Mg$_2$Sn$_3$O$_5$ (space group R3m); GGA-PBE; ρ 4.878 g/cc; mean nearest-neighbour distance 2.118 Å; lattice constant a 3.331 Å; lattice parameter c 51.50 Å; ⟨d⟩ from the Sn site to its 4 NNs 2.395 Å